Calculated properties

| formula | space group | system | theory | remark | dissolution energy of Cd from bulk Cd (Ni-rich) [eV] | dissolution energy of Cd from bulk Cd (Si-rich) [eV] |
|---|---|---|---|---|---|---|
| nickel disilicide | Fm-3m | Cd$_{\mathrm{Ni}}$, element-rich limits at μ$_i$ = μ$_i$(pure element) or where a vacancy formation energy reaches zero, other compounds neglected | optB86b-vdW on r2SCAN geometries | not checked against measurements | 4.64 | 3.66 |